Q: What does r2SCAN give for Al8Cu4Th (I4/mmm, No. 139)?
A: The magnetic moment per atom is 0.00 μ_B/atom.

Task: estimate the r2SCAN result for GdNaO2 (R-3m, No. 166).
Answer: magnetic moment per atom 0.00 μ_B/atom

Q: What does r2SCAN give for MnP2W (P6_3/mmc, No. 194)?
A: The magnetic moment per atom is 0.00 μ_B/atom.

Q: What does r²SCAN+rVV10 give for CdLi2Se4Sn (I-42m, No. 121)?
A: The magnetic moment per atom is 0.00 μ_B/atom.

Q: What does HSE06 give for Cd2MgO3 (P-3m1, No. 164)?
A: The magnetic moment per atom is 0.00 μ_B/atom.

Q: What does r2SCAN give for PdSbO4 (I41md)?
A: The magnetic moment per atom is 0.17 μ_B/atom.

Task: estimate the r2SCAN result for AsSc4Te3 (Cmmm, No. 65).
Answer: magnetic moment per atom 0.00 μ_B/atom

Task: estimate the r2SCAN result for InMgPr (P-62m, No. 189) (remark: 4f moments left out).
Answer: magnetic moment per atom 0.00 μ_B/atom

Q: What does r2SCAN give for O3Pb2 (P2_1/c, No. 14)?
A: The magnetic moment per atom is 0.00 μ_B/atom.

Q: What does r²SCAN+rVV10 give for ε-Cu3Sn (Pmmn)?
A: The magnetic moment per atom is 0.00 μ_B/atom.

Task: estimate the r²SCANh result for Zn26SnS27 (F-43m).
Answer: magnetic moment per atom 0.00 μ_B/atom

Task: estimate the r²SCAN+rVV10 result for Sm2TeTl (Cmcm, No. 63) (remark: 4f moments left out).
Answer: magnetic moment per atom 0.00 μ_B/atom

Task: estimate the r2SCAN result for CoBeGe2P4 (I-4).
Answer: magnetic moment per atom 0.38 μ_B/atom

Task: estimate the r²SCAN+rVV10 result for Al2BiSb (I-42d, No. 122).
Answer: magnetic moment per atom 0.00 μ_B/atom

Task: estimate the r²SCAN+rVV10 result for ordered inverse spinel In2MgO4 (P4_122, No. 91).
Answer: magnetic moment per atom 0.00 μ_B/atom

Q: What does r²SCAN+rVV10 give for O2Si (Cm, No. 8)?
A: The magnetic moment per atom is 0.00 μ_B/atom.